crystal, symmetry, case, functional, remark, energy of formation [eV]
BaP2O4H4, "Ccce, no. 68", "neutral Cu interstitial, 44-atom cell, μi = μi(pure element)", r2SCAN+rVV10, -, 3.73
NbVC, "P3m1, no. 156", "neutral C monovacancy (next to 6 V), 36-atom cell, μi = μi(pure element)", r2SCAN+SOC, -, 3.25
Mg4IrCu3, P4/mmm, "neutral Cu vacancy (site 3 of 3), 32-atom cell, from the pure elements", GGA-PBEsol, -, 0.25
ThCr2Si2-type LaCo2Si2, -, "neutral Co antisite on the Si site, 25-atom cell, μi = μi(pure element)", rMS-RPBEl, doubtful: it includes the strain energy of another functional's geometry, 2.46
In2AlPAs2, "P1, no. 1", "neutral In monovacancy (site 4 of 4), 24-atom cell, μi = μi(pure element)", r2SCAN meta-GGA, doubtful: it includes the strain energy of another functional's geometry, 4.11
In3Al5N6P2, "P3m1, no. 156", "neutral Al antisite on the In site (site 2 of 3), 64-atom cell, μi = μi(pure element)", HSE06 hybrid DFT, doubtful: it includes the strain energy of another functional's geometry, -2.85
HfTiGe, P31m, "neutral Ge vacancy (next to 6 Hf and 3 Ti), 27-atom cell, from the pure elements", rev-vdW-DF2, doubtful: it includes the strain energy of another functional's geometry, 4.09
Ti2Ga5, "P4/mbm, no. 127", "neutral Ti antisite on the Ga site (site 1 of 2), Ga-rich environment, 42 atoms per supercell", PET-OMat-S (machine-learned potential), -, 2.45
Sc4PS4, "I4/m, no. 87", "neutral S monovacancy, 36-atom cell, μi = μi(pure element)", r2SCAN meta-GGA, -, 4.65
Cs2Te3, Immm, "neutral Cs vacancy, 35-atom cell, Cs-rich", HSE06 hybrid DFT, doubtful: it includes the strain energy of another functional's geometry, 2.79
In4GaAl2As7, R3m, "neutral Al vacancy (site 2 of 2), 42-atom cell, from the pure elements", HSE06 hybrid DFT, doubtful: it includes the strain energy of another functional's geometry, 4.13
Ta4WC2N3, "P3m1, no. 156", "neutral W monovacancy, 40-atom cell, μi = μi(pure element)", HSE06 hybrid DFT, doubtful: it includes the strain energy of another functional's geometry, 6.09